rVV10 gives C5H4F2OS2 (C2/c) (+1.5% biaxial strain in the (100) plane, other dimensions held) a strain energy of 0.573 meV atom⁻¹ and a mean in-plane stress (negative in compression) of 0.467 GPa.